| Formula | System | Method | Remark | Adsorption energy for molecular (undissociated) adsorption, negative if favorable [eV] |
|---|---|---|---|---|
| clean TiN (100) facet | MoCl5 adsorbed on a full inhibitor layer of benzenethiol (bound by PhSH → C6H5S* + ½ H2; 2.8 per nm²), 1.78 nm² supercell | rev-vdW-DF2//r2SCAN+rVV10 | not checked against measurements | -2.45 |
| bare Ru(0001) | tris(acetylacetonato)ruthenium adsorbed on a full inhibitor layer of (dimethylamino)trimethylsilane (bound by SiMe3(NMe2) → SiC5H14N* + ½ H2; 1.9 per nm²), less one molecule per cell,, 1.57 nm² cell | rev-vdW-DF2//r2SCAN+rVV10 | not checked against measurements | -0.74 |
| bare W(110) | bis(diethylamino)silane adsorbed on a full inhibitor layer of aniline (bound by aniline → C6H6N* + ½ H2; 2.7 per nm²), less one molecule per cell,, 1.48 nm² cell | optB88-vdW//r2SCAN+rVV10 | not checked against measurements | -2.01 |
| non-crystalline HfO2 with 6.7 surface OH groups per square nanometer | HfI4 adsorbed on a full inhibitor layer of acetic acid (bound by AcOH + OH* → C2H3O2* + H2O; 6.7 per nm²), less one molecule per cell,, 1.19 nm² supercell | r2SCAN+rVV10 | not checked against measurements; includes a rearrangement of the surface; one patch of a glass that a learned potential made | -1.61 |
| non-crystalline SiO2 with 4.1 surface OH groups per square nanometer | bis(ethylcyclopentadienyl)ruthenium adsorbed on a full inhibitor layer of (dimethylamino)dimethyl(octyl)silane (bound by SiMe2(nOct)(NMe2) + H* → SiC10H23* + C2H7N; 2.8 per nm²), less one molecule per cell,, 1.45 nm² supercell | r2SCAN+rVV10 | not checked against measurements; a better pose may have been missed; one patch of a glass that a learned potential made; the reference layer relaxed to a lower form; the slab has a lower form | -0.84 |